Simulation summary

r2SCAN run on rhombohedral Pt4Au4MgAg7 (R3m, no. 160) finished: mixing energy relative to PtAuAg2 and PtAuMg2 in the R-3m structure = -18.66 meV per atom